DFT results

- MnGeTe3 in R-3, sheet, 1 layer: r2SCAN+rVV10 average nearest-neighbor distance 2.595 Å, thickness t measured between outermost atomic centres 3.601 Å, cell length a 6.876 Å
- Heusler TiCo2Sn(110), 8.5 Å thick film: PBEsol average nearest-neighbor distance 2.453 Å, film thickness (nucleus to nucleus) 6.870 Å, minimum interatomic distance 2.362 Å
- CaBiS2Br(010) in C2/m, No. 12, 6.0 Å thick film: HSE06 average nearest-neighbor distance 2.647 Å, film thickness (nucleus to nucleus) 4.142 Å, minimum interatomic distance 2.369 Å
- Sn3PtS8 (tin platinum sulfide) in R-3m, No. 166, free-standing 2D crystal, 2L: HSE06+D3 average nearest-neighbor distance 2.454 Å, thickness t measured between outermost atomic centres 8.998 Å, mean layer spacing 6.048 Å
- Ni2Si in Pmmn, (010) surface, 5.6 Å film: r2SCAN average nearest-neighbor distance 2.306 Å, film thickness (nucleus to nucleus) 4.001 Å, minimum interatomic distance 2.291 Å
- KNaGdTaO5 in P4/nmm, (100) surface, 11.3 Å film: PBEsol average nearest-neighbor distance 2.079 Å, film thickness (nucleus to nucleus) 12.30 Å, minimum interatomic distance 1.828 Å
- Sn4PSe3(100) in I4/mmm, No. 139, 8.7 Å thick film: r2SCAN average nearest-neighbor distance 2.790 Å, film thickness (nucleus to nucleus) 5.785 Å, minimum interatomic distance 2.467 Å
- NbMo3 intermetallic in Fm-3m, No. 225, (110) face, 4.5 Å thick film: r2SCAN average nearest-neighbor distance 2.568 Å, film thickness (nucleus to nucleus) 2.319 Å, minimum interatomic distance 2.540 Å